{"compound": "Mg-Ag-Ga compound MgAgGa₆", "space_group": "Cmmm", "method": "r²SCAN", "energy of formation [eV/atom]": 0.07}
{"compound": "RbNaTcCl6", "space_group": "P-31c", "method": "r2SCAN+rVV10", "energy of formation [eV/atom]": -1.60}
{"compound": "Mg-Zn-Ga compound Mg₃ZnGa", "space_group": "C2/m", "method": "r²SCAN", "energy of formation [eV/atom]": -0.09}
{"compound": "zirconium cobalt boride (ZrCo₁₂B₆)", "space_group": "R-3m", "method": "r²SCAN", "energy of formation [eV/atom]": -0.20}
{"compound": "Na₂Zn₂(C₂O₄)₃·2H₂O", "space_group": "P2₁/c", "method": "r2SCAN+rVV10", "energy of formation [eV/atom]": -1.40}
{"compound": "niobium manganese germanide (NbMnGe)", "space_group": "P4/nmm", "method": "r²SCAN", "energy of formation [eV/atom]": -0.38}
{"compound": "C4H4BrCu3N6", "space_group": "P-1", "method": "r2SCAN+rVV10", "energy of formation [eV/atom]": 0.00}
{"compound": "Rb₂LiBP₂", "space_group": "C2/m", "method": "r2SCAN+rVV10", "energy of formation [eV/atom]": -0.55}
{"compound": "Sr2YF8", "space_group": "P-1", "method": "r²SCAN", "energy of formation [eV/atom]": -3.89}
{"compound": "Ti-V-Fe compound Ti₂VFe₃", "space_group": "P4/mmm", "method": "r²SCAN", "energy of formation [eV/atom]": -0.17}
{"compound": "skutterudite ThPt₄Ge₁₂", "method": "r²SCAN", "energy of formation [eV/atom]": -0.39}
{"compound": "W-Fe-Pt compound W₂Fe₃Pt₄", "space_group": "C2/m", "method": "r²SCAN", "energy of formation [eV/atom]": -0.19}
{"compound": "CoGaTeO₆", "space_group": "C2/c", "method": "r2SCAN+U", "energy of formation [eV/atom]": -1.37}
{"compound": "Ca2MgAu4Ga3", "space_group": "P-4m2", "method": "r²SCAN", "energy of formation [eV/atom]": -0.63}
{"compound": "rubidium chromium arsenide (Rb₂Cr₃As₃)", "space_group": "Amm2", "method": "r²SCAN", "energy of formation [eV/atom]": -0.44}
{"compound": "CsRb2TiCl6", "space_group": "Pmmn", "method": "r2SCAN+U+rVV10", "energy of formation [eV/atom]": -2.13}